{"formula": "Sr5CaGeO8", "sg": "Immm", "xc": "SevenNet-0+D3(BJ) (machine-learned potential)", "incompressibility [GPa]": 95}
{"formula": "ZrNbMoPd", "sg": "F-43m", "xc": "HSE06", "incompressibility [GPa]": 189}
{"formula": "CaZn2SO6", "sg": "R-3", "xc": "MACE-MPA-0+D3(BJ) (machine-learned potential)", "incompressibility [GPa]": 107}
{"formula": "Zr2Fe2Al", "sg": "Immm", "xc": "HSE12", "incompressibility [GPa]": 160}
{"formula": "KGaGeSeS3", "sg": "P1", "xc": "PBEsol", "incompressibility [GPa]": 21}
{"formula": "CsLiZnTe2", "sg": "I-4m2", "xc": "PBEsol", "incompressibility [GPa]": 23}
{"formula": "Ba2SrSeO6", "sg": "Fm-3m", "xc": "PBEsol", "incompressibility [GPa]": 116}
{"formula": "TaIrAl", "sg": "I4mm", "xc": "PET-OMat-S (machine-learned potential)", "incompressibility [GPa]": 201}